DFT results

| compound | functional | remark | Arrhenius activation energy for diffusion along [0001], including any point-defect formation term [eV] | Arrhenius activation energy for diffusion along [4-510], including any point-defect formation term [eV] | activation energy difference relative to bulk diffusion, along the easiest direction [eV] | Qgb − Qv + E_seg (minimum over directions, E_seg < 0 for segregation) [eV] |
|---|---|---|---|---|---|---|
| B diffusion along the Σ7 (21-30)[0001] symmetric tilt grain boundary in hcp Ru | RPBE | the same calculation in r2SCAN missed its lab check | 1.06 | 2.12 | -0.60 | -2.36 |